Computed values

VCu3 (Pm-3m) was studied in TM, where its formation enthalpy equals 0.24 eV atom⁻¹.